Within HSE06, interstitial Pt in zinc-blende GaAs in F-43m (charge +1, spin 1/2, about C1 symmetry, nucleus: Ga with 4 As at 2.44 to 2.46 Å, 2.44 Å from the atom with the most spin) is found to have a local spin population from Voronoi analysis of -0.001 electrons, a Ns↑ − Ns↓ in the atom's PAW sphere of -0.003 electrons, a p-projected spin magnetization within the atom's PAW sphere of -0.008 electrons and a d-orbital spin population in the atom's PAW sphere of 0.006 electrons. Within r²SCAN on HSE06 geometries, Nb on Hf's site next to Sn on Hf's site in monoclinic HfO2 in P21/c (charge -2, spin 1/2, about C1 symmetry, nucleus: Hf with 7 O at 2.05 to 2.23 Å, 3.39 Å from the atom with the most spin) is found to have a local spin population from Voronoi analysis of 0.007 electrons. Within PBEsol on HSE06 geometries, Mn substituting for Si (Mn_Si) in 3C-SiC in No. 216 (3C polytype, charge +1, spin 1, about Td symmetry, nucleus: Si with 4 C at 1.88 to 1.89 Å, 5.35 Å from the atom with the most spin, mean of 12 alike) (remark: may be spin-contaminated) is found to have a local spin population from Voronoi analysis of 0.001 electrons. Ir in an interstitial position (Irᵢ) in β-Si₃N₄ (charge -2, spin 1/2, about C3h symmetry, nucleus: Si with 4 N at 1.72 to 1.74 Å, 6.05 Å from the atom with the most spin, mean of 6 alike) was studied in DD-PBE0 on HSE06 geometries (remark: this charge is never the stable one), where its local spin population from Voronoi analysis equals 0.000 electrons. Ru substituting for Zr (Ru_Zr) in monoclinic ZrO₂ (charge +2, spin 1, about C1 symmetry, nucleus: Zr with 7 O at 2.04 to 2.27 Å, 3.45 Å from the atom with the most spin) was studied in PBEsol on HSE06 geometries (remark: the ground state is unsure), where its local spin population from Voronoi analysis equals 0.004 electrons. Al on Si's site next to Al on Si's site in Si2N2O in Cmc21 (charge 0, spin 1, about C1 symmetry, nucleus: Si with 1 O at 1.61 Å and 3 N at 1.71 to 1.73 Å, 1.73 Å from the atom with the most spin) was studied in PBEsol on HSE06 geometries, where its local spin population from Voronoi analysis equals 0.004 electrons. Cu substituting for Ge (Cu_Ge) in rutile GeO₂ (charge -2, spin 1/2, about C2h symmetry, nucleus: Ge with 6 O at 1.83 to 1.96 Å, 3.38 Å from the atom with the most spin, mean of 2 alike) was studied in r²SCAN on HSE06 geometries, where its local spin population from Voronoi analysis equals 0.002 electrons. Within DD-PBE0 on HSE06 geometries, Pd substituting for Sn (Pd_Sn) in rutile SnO₂ (charge -1, spin 1/2, about C2h symmetry, nucleus: Sn with 6 O at 2.00 to 2.08 Å, 3.19 Å from the atom with the most spin, mean of 2 alike) is found to have a local spin population from Voronoi analysis of 0.002 electrons.